Calculated properties

formula; symmetry; functional; hole effective mass (harmonic mean over directions) [m₀]; arithmetic mean of the Voigt and Reuss shear moduli [GPa]; Hill-averaged Young's modulus [GPa]; elastic stiffness c11 [GPa]; elastic stiffness c12 [GPa]
Ba2CaSbBr2Cl; P4/mmm; rev-vdW-DF2; 0.249; 15.71; 39.18; 60.28; 4.88